DFT results

rocksalt LiBr [Fm-3m] by DFT (PBEsol) → density 3.643 g/cm³, mean nearest-neighbor separation 2.705 angstrom, a-axis lattice constant 5.410 angstrom, average nearest-neighbor distance at the 6-coordinate Br site 2.705 angstrom; vs experiment: density = 3.464 g/cm³ (NaCl structure), a = 5.49 Å (NaCl structure, x-ray diffraction)
LiAgF2 [R-3m], -1% uniaxial strain along [1-100] by DFT (PBE) (remark: doubtful) → mh* (harmonic average over directions) 1.103 m₀
LiNbO3-type ZnTiO3 [R3c], +1.5% uniaxial strain along [1-100], other dimensions held by DFT (PBE) → mh* (harmonic average over directions) 1.983 m₀, energy relative to the unstrained structure 1.881 meV per atom, uniaxial tensile stress (negative in compression) 4.136 GPa
Ag2PdPbO4 [I-4m2], at 1.5 GPa by DFT (PBE) → calculated band gap Eg 0.00 eV